Crystal & Space group & System & Method & Remark & Result \\
\hline
ZrAu$_4$ & I4/m & - & HSE06 & - & theoretical band gap 0.00 eV \\
Y$_2$NiAl$_4$Ge$_2$ & I4/mmm & -3.6% biaxial strain in the (110) plane & rSCAN & - & density of states within about 0.2 eV of the Fermi level 0.325 states/eV per atom \\
MoSnS$_2$Se$_2$ & R3m & at 3 GPa & PBEsol+DMFT & - & largest lasting moment of a d shell in the paramagnet 0.000 μB; largest instantaneous moment of a d shell 1.772 μB; mass enhancement of the quasiparticles 1.019 \\
HgPbZn$_2$S$_3$Se & Cm & on the lattice of CdHgZn2S3Se & RS-DDH & - & theoretical band gap 1.14 eV \\
RbFeO$_6$I & P312 & at 10 GPa & GGA-PBEsol & - & volume 13.5 Å³ per atom \\
TaMoCr$_2$C$_2$ & Pm & - & GGA-PBEsol & - & bulk modulus 291 GPa \\
Ba$_3$HfZr$_2$Sb$_6$ & C2/m & - & GGA-PBEsol & - & volume 31.0 Å³ per atom \\
Cu$_2$TiN$_2$ & P$\bar{3}$m1 & - & LDA & - & volume 9.7 Å³ per atom \\
MoAgCl$_6$ & R$\bar{3}$ & - & GGA-PBEsol & - & energy of formation -0.78 eV per atom \\
SrCuPb & P6$_3$/mmc & on the lattice of SrCuGe & r²SCAN & - & bulk modulus 101 GPa \\
Au$_3$Cu$_4$Si & P4/mmm & at 6 GPa & GGA-PBEsol & - & density of states within about 0.2 eV of the Fermi level 0.293 states/eV per atom \\
ZrTl6 & Fm-3m & - & PET-MAD-S 1.6 (machine-learned potential) & without LO-TO splitting & top optical phonon 147 cm⁻¹ \\
niobium(IV) sulfide (NbS$_2$) & - & nanosheet, +2% uniaxial strain in its plane, at right angles to a shortest lattice vector, other dimensions held & GGA-PBEsol & - & density of states within about 0.2 eV of the Fermi level 0.618 states/eV per atom; energy relative to the unstrained cell 3.047 meV/atom; uniaxial stress, positive in tension 1.769 N/m \\
CuZrF6 & R-3 & - & HSE06 & - & net moment 0.12 μB per atom \\
In$_2$Ga$_5$Bi$_7$ & R3m & - & MS0 & - & density of states within about 0.4 eV of the Fermi level 0.145 states/eV per atom \\
Zr3Co2In3 & P-62m & - & PET-OMat-S (machine-learned potential) & - & shear modulus (Hill average) 55.73 GPa; Young's modulus (Hill average) 143.2 GPa; elastic constant C11 186.5 GPa; elastic constant C12 75.67 GPa; elastic constant C13 79.92 GPa; elastic constant C33 158.7 GPa \\
Sr3Al2O6 & I4/mmm & - & LAK & - & hole mass (harmonic mean over directions) 1.106 m_e \\
InNi$_5$ & P$\bar{6}$2m & - & MS-PBEl & - & net moment 0.35 μB per atom \\
Co$_3$CuSn$_4$ & P3m1 & - & r2SCAN+rVV10 & - & energy of formation 0.34 eV per atom \\
B$_3$N$_2$As & R32 & -2.25% biaxial strain in the (0001) plane & rVV10 & - & theoretical band gap 0.89 eV \\
Zr$_3$TiO$_8$ & P$\bar{4}$3m & +1.2% biaxial strain in the (001) plane & MN15-L & doubtful & mean electron mass 2.24 electron masses \\
Fe$_{10}$CoPd & C2/m & -2% uniaxial strain along [010] & r²SCAN & - & longest distance from Fe to its first shell of neighbours 2.947 Å; mean transverse strain 0.778 % \\
In5AlAs2P4 & P1 & +1% biaxial strain in the (010) plane, other dimensions held & GGA-PBEsol & - & theoretical band gap 0.53 eV \\
C$_8$H$_6$F$_3$NO & P$\bar{1}$ & - & B3PW91 & - & theoretical band gap 4.98 eV \\